DFT results

amorphous InGaZnO4 of low density (4.75 g/cm³), O atom (bonded to 1 In, 1 Ga and 1 Zn; to 1 In, 1 Ga and 2 Zn without the defect; 3.20 Å from the defect) at interstitial H (charge -1; as a hydroxyl; nearest metals In at 2.5 Å, Zn at 2.6 Å, In at 2.8 Å, Zn at 2.8 Å and Zn at 2.8 Å); r²SCAN (remark: such values missed their lab check; a learned potential made the glass; metals trap two of the electrons, and in HSE06 such forms are almost never as stable as charge +1; includes a lasting rearrangement of the glass; the sign means little, as η is near 1); ¹⁷O QCC (C_Q): -4.93 MHz; asymmetry parameter η of the electric field gradient tensor: 0.98